First-principles data

compound & symmetry & theory & result \\
\hline
RhZn$_{2}$ & No. 63 & DFT-r2SCAN & 4d-projected electron count per Rh site in the occupied bands 8.8; Rh 4d-band center vs. E$_{F}$ (occupied states) -2.22 eV; 3d-projected electron count per Zn site in the occupied bands 10; Zn 3d-band center vs. E$_{F}$ (occupied states) -7.28 eV \\
Y$_{2}$TiPt$_{2}$In$_{3}$ & No. 38 & DFT-r2SCAN & 5s-projected electron count per In site in the occupied bands 1.1; In 5s-band center vs. E$_{F}$ (occupied states) -5.85 eV; 5p-projected electron count per In site in the occupied bands 2.2; In 5p-band center vs. E$_{F}$ (occupied states) -2.75 eV \\
RbHgRhCl$_{6}$ & No. 149 & r²SCAN+rVV10 & 4p-projected electron count per Rb site in the occupied bands 6.0; rubidium 4p band centre (filled states only, valence band top at zero) -9.39 eV; 5d-projected electron count per Hg site in the occupied bands 10; mercury 5d band centre (filled states only, valence band top at zero) -5.47 eV; 4d-projected electron count per Rh site in the occupied bands 7.6; rhodium 4d band centre (filled states only, valence band top at zero) -2.00 eV \\
SrCaCu$_{3}$ & No. 63 & DFT-r2SCAN & 3d-projected electron count per Cu site in the occupied bands 9.9; Cu 3d-band center vs. E$_{F}$ (occupied states) -2.96 eV \\